Calculated properties

Calculations on the aqueous cleavage of the Si-Si bond of SiF3-SiH2PH2 (a cluster model of phosphorus-doped silicon) by F⁻ (3 further explicit waters, etchant at 1 mol/L, associative path) with ωB97M-V/C-PCM//B3LYP-D4 (remark: this method missed its lab check; no saddle was found, so a constrained structure stands in for it) yield a Gibbs energy of the first transition state relative to the separated reactants (Si-F forms, 25 °C) of 34.0 kJ/mol.
Calculations on the transfer of one oxygen atom from adsorbed MoO(acac) to the Mo(110) surface to leave adsorbed Mo(acac) (acac: acetylacetonate) with rev-vdW-DF2 yield a magnitude of the transition state's imaginary frequency (rigid slab) of 250 cm-1 and a zero-point correction to the forward barrier of -0.03 eV.
With a mean-field microkinetic model on r²SCAN+rVV10//rev-vdW-DF2 (worse than guessing on published processes), we obtain for thermal (plasma-free) ALD of Ru on Ru(0001), Ru(CO)5 + O3 chemistry (doses: 10 Pa for 2 s then 100 Pa for 10 s, with 5 s purges) (remark: this model missed its lab check; the model has no sink for the precursor's carbon, so any that stays limits growth; unlimited, CVD-like growth from an endless supply of gas, with solid C favoured) a net Ru growth per cycle (300 °C) of 22000 atoms/nm².
Calculations on the reaction F(g) → F(surface) on F/Ag(111) with 1.2 F atoms nm⁻² adsorbed on the originally clean surface (0.86 nm² cell) with r²SCAN+rVV10 (remark: this method missed its lab check) yield a mean reaction energy (from zero up to this coverage) of -3.78 eV.